Simulation summary

compound	space group	case	method	net moment [μB per atom]
Pd₂Co₃In₃	P-62m	-	DFT (r2SCAN)	0.64
CrS	P6₃/mmc	-	DFT (LDA)	0.00
Hf₂VS₂Se₄	Cm	(001) plane strained biaxially by +2%	rev-vdW-DF2	0.13
Gd₃MgCd₁₂	P-6m2	-	hybrid DFT (HSE06)	1.42